[DFT-r2SCAN] Ti3Ag2 (#139), Va_Ti^{0} defect (next to 8 Ti), 25-site supercell: near-Fermi-level density of states (DOS, window half-width ≈ 0.4 eV) = 0.906 states/eV per atom
[DFT (LDA)] Ti2MoN3 (P4/mmm): near-Fermi-level density of states (DOS, window half-width ≈ 0.4 eV) = 0.752 states/eV per atom
[DFT-HSE06] CsCl-type rhodium aluminide, Re_Rh defect, substituted fraction x = 1/16: near-Fermi-level density of states (DOS, window half-width ≈ 0.4 eV) = 0.125 states/eV per atom
[DFT-HSE06] WRh3 (C2/m), neutral W-on-Rh antisite (site 2 of 3), 32-atom cell: near-Fermi-level density of states (DOS, window half-width ≈ 0.4 eV) = 0.514 states/eV per atom
[DFT-PBEsol] PtPd5Ag4 (P4/mmm), Ni substituting for Pd (site 1 of 3), 1 in 20: near-Fermi-level density of states (DOS, window half-width ≈ 0.4 eV) = 0.934 states/eV per atom, spin polarization near the Fermi level = -4.87 %, largest atomic spin magnetic moment = 0.357 Bohr magnetons
[HSEsol] MgLaAgSi2 (#119), Va_Ag^{0} defect, 25-site supercell: near-Fermi-level density of states (DOS, window half-width ≈ 0.4 eV) = 0.305 states/eV per atom
[N12] Ag6GaAl (P4/mmm): near-Fermi-level density of states (DOS, window half-width ≈ 0.4 eV) = 0.297 states/eV per atom
[DFT-PBEsol] MgSnIn4Se8 (#160), Mg_In^{0} defect (4-fold site), 28-site supercell: near-Fermi-level density of states (DOS, window half-width ≈ 0.4 eV) = 0.202 states/eV per atom
[DFT-HSE06] ScAuGa (P31m), Li substituting for Au (next to 6 Ga and 3 Sc), 1 in 9: near-Fermi-level density of states (DOS, window half-width ≈ 0.4 eV) = 0.251 states/eV per atom
[vdW-DF3-opt2] TaPdTe2 (#14): near-Fermi-level density of states (DOS, window half-width ≈ 0.4 eV) = 0.430 states/eV per atom
[HSE06+D3(BJ)] TaW3S4Se4 (#8), Sb_Se defect (site 1 of 4), 12.5% Sb-doped: near-Fermi-level density of states (DOS, window half-width ≈ 0.4 eV) = 0.186 states/eV per atom
[BEEF-vdW] HfPt3Se6Te2 (#156), Bi_Se defect (site 2 of 6), substituted fraction x = 1/18: near-Fermi-level density of states (DOS, window half-width ≈ 0.4 eV) = 0.319 states/eV per atom
[DFT-PBEsol] HfNb2Mo (#123), Cr_Nb defect, substituted fraction x = 1/16: near-Fermi-level density of states (DOS, window half-width ≈ 0.4 eV) = 1.157 states/eV per atom
[DFT (LDA)] YGaGe (#156), Va_Y^{0} defect, 24-site supercell: near-Fermi-level density of states (DOS, window half-width ≈ 0.4 eV) = 0.295 states/eV per atom
[OFR2] CoPd3Se6 (#148): near-Fermi-level density of states (DOS, window half-width ≈ 0.4 eV) = 0.530 states/eV per atom
[DFT-PBEsol] TaV2 Laves phase (#227): near-Fermi-level density of states (DOS, window half-width ≈ 0.4 eV) = 1.305 states/eV per atom